First-principles data

Compound; Case; Method; Remark; O 1s binding energy shift in the initial-state approximation, relative to the O mean in the pristine film [eV]; Initial-state ΔBE(O 1s) vs. the same atom without the defect [eV]
gallium zinc oxide (amorphous, 1 Ga per 1 Zn); "O atom (bonded to 2 Ga and 1 Zn; 2.88 Å from the defect) at an O vacancy holding one H (charge +1; as H on metal; the missing O was bonded to 1 Ga and 3 Zn; nearest metals Zn at 1.7 Å, Zn at 2.0 Å, Ga at 2.1 Å, Zn at 2.9 Å and Ga at 3.4 Å)"; r2SCAN meta-GGA; "not checked against measurements; a learned potential made the glass; without the cell's charged background, about 0.2 eV higher per unit of positive charge; with the core hole its sign may differ"; -0.44; 0.03
InGaZnO4 (amorphous, quench rate = 270 K/ps); "O atom (bonded to 1 In and 2 Zn; 3.77 Å from the defect) at two interstitial H from a split H2 (charge 0; as one H on metal and a hydroxyl; the metals nearest to either H are Zn at 1.7 Å, In at 2.1 Å, Zn at 2.5 Å, Zn at 2.5 Å and In at 2.7 Å)"; r2SCAN meta-GGA; "not checked against measurements; a learned potential made the glass; with the core hole its sign may differ"; -0.04; 0.13
indium zinc oxide (amorphous, 1 In per 5 Zn); "O atom (bonded to 2 In and 2 Zn; 3.01 Å from the defect) at an O vacancy holding one H (charge -1; as H on metal; the missing O was bonded to 2 In and 2 Zn; nearest metals Zn at 1.8 Å, In at 2.3 Å, In at 2.4 Å, Zn at 2.7 Å and Zn at 3.6 Å)"; r2SCAN meta-GGA; "not checked against measurements; a learned potential made the glass; it may ionize in a larger cell; metals trap two of the electrons, and in HSE06 such forms are almost never as stable as charge +1; without the cell's charged background, about 0.2 eV higher per unit of positive charge; with the core hole its sign may differ"; -0.14; 0.04
gallium zinc oxide (amorphous, 2 Ga per 1 Zn); "O atom (bonded to 2 Ga and 1 Zn; 2.73 Å from the defect) at an O vacancy holding one H (charge +1; as H on metal; the missing O was bonded to 2 Ga and 1 Zn; nearest metals Ga at 1.8 Å, Zn at 2.1 Å, Ga at 2.7 Å, Ga at 3.6 Å and Ga at 3.6 Å)"; r2SCAN meta-GGA; "not checked against measurements; a learned potential made the glass; without the cell's charged background, about 0.2 eV higher per unit of positive charge; with the core hole its sign may differ"; -0.17; 0.07
indium gallium oxide (amorphous, 2 In per 1 Ga); "O atom (bonded to 4 In; 2.41 Å from the defect) at interstitial H (charge +1; as a hydroxyl; nearest metals In at 2.4 Å, In at 2.4 Å, In at 2.7 Å, Ga at 2.7 Å and Ga at 2.9 Å)"; r2SCAN meta-GGA; "not checked against measurements; a learned potential made the glass; without the cell's charged background, about 0.2 eV higher per unit of positive charge; with the core hole its sign may differ"; -0.13; 0.01
amorphous In-Ga-Zn-O (In:Ga:Zn = 3:1:1); "O atom (bonded to 1 In, 1 Ga and 2 Zn; to 1 In, 1 Ga and 1 Zn without the defect; 2.37 Å from the defect) at an O vacancy holding one H (charge +1; as H on metal; the missing O was bonded to 2 In, 1 Ga and 1 Zn; nearest metals Ga at 1.8 Å, Zn at 2.3 Å, In at 2.6 Å, In at 2.9 Å and In at 3.1 Å)"; r2SCAN meta-GGA; "not checked against measurements; a learned potential made the glass; without the cell's charged background, about 0.2 eV higher per unit of positive charge; with the core hole its sign may differ"; 0.03; 0.20
amorphous In-Ga-Zn oxide (In:Ga:Zn = 3:2:1); "O atom (bonded to 3 In and 1 Ga; 3.14 Å from the defect) at interstitial H (charge +1; as a hydroxyl; nearest metals Zn at 2.3 Å, In at 2.4 Å, In at 2.6 Å, In at 2.7 Å and In at 3.5 Å)"; r2SCAN meta-GGA; "not checked against measurements; a learned potential made the glass; without the cell's charged background, about 0.2 eV higher per unit of positive charge; with the core hole its sign may differ"; 0.53; 0.12
indium zinc oxide (amorphous, 2 In per 1 Zn); "O atom (bonded to 3 In and 1 Zn; 3.57 Å from the defect) (the higher in shift of 2 such) at an O vacancy (charge +2; the missing O was bonded to 3 In; nearest metals In at 2.0 Å, In at 2.5 Å, In at 3.4 Å, In at 3.5 Å and In at 3.7 Å)"; r2SCAN meta-GGA; "not checked against measurements; a learned potential made the glass; without the cell's charged background, about 0.2 eV higher per unit of positive charge; with the core hole its sign may differ"; 0.10; 0.03
amorphous In-Ga-Zn oxide (In:Ga:Zn = 5:1:6); "O atom (bonded to 1 In and 3 Zn; 2.59 Å from the defect) at an O vacancy holding one H (charge -1; as H on metal; the missing O was bonded to 1 In, 1 Ga and 2 Zn; nearest metals Ga at 1.5 Å, Zn at 1.9 Å, In at 2.0 Å, Zn at 2.7 Å and Zn at 2.8 Å)"; r2SCAN meta-GGA; "not checked against measurements; a learned potential made the glass; it may ionize in a larger cell; metals trap two of the electrons, and in HSE06 such forms are almost never as stable as charge +1; without the cell's charged background, about 0.2 eV higher per unit of positive charge; with the core hole its sign may differ"; -0.17; -0.14
amorphous In-Ga-Zn-O (In:Ga:Zn = 1:1:2); "O atom (bonded to 1 In, 1 Ga and 1 Zn; 3.33 Å from the defect) at an O vacancy holding one H (charge -1; as H on metal; the missing O was bonded to 1 In, 1 Ga and 2 Zn; nearest metals In at 1.7 Å, Zn at 2.1 Å, Zn at 2.2 Å, Ga at 2.6 Å and Ga at 3.5 Å)"; r2SCAN meta-GGA; "not checked against measurements; a learned potential made the glass; metals trap two of the electrons, and in HSE06 such forms are almost never as stable as charge +1; without the cell's charged background, about 0.2 eV higher per unit of positive charge; with the core hole its sign may differ"; -0.28; -0.02
amorphous In-Ga-Zn-O (In:Ga:Zn = 2:1:1); "O atom (bonded to 2 In, 1 Ga and 1 Zn; 2.76 Å from the defect) at an O vacancy (charge 0; the missing O was bonded to 1 In and 2 Ga; nearest metals Ga at 1.1 Å, Ga at 1.7 Å, In at 2.6 Å, In at 3.0 Å and Zn at 3.3 Å)"; r2SCAN meta-GGA; "not checked against measurements; a learned potential made the glass; with the core hole its sign may differ"; -0.15; 0.03
amorphous In-Ga-Zn-O (In:Ga:Zn = 1:4:1); "O atom (bonded to 1 In and 2 Ga; 3.33 Å from the defect) at interstitial H (charge +1; as a hydroxyl; nearest metals Zn at 2.5 Å, Ga at 2.6 Å, In at 2.6 Å, Ga at 2.8 Å and Ga at 2.8 Å)"; r2SCAN meta-GGA; "not checked against measurements; a learned potential made the glass; includes a lasting rearrangement of the glass; without the cell's charged background, about 0.2 eV higher per unit of positive charge; with the core hole its sign may differ"; -0.27; -0.09